DFT results

Formula & Space group & Method & Remark & Highest Γ-point phonon frequency [cm⁻¹] \\
\hline
orthorhombic SnZrN$_2$ & Ima2, orthorhombic & PET-OMAD-S (machine-learned potential) & without LO-TO splitting & 750 \\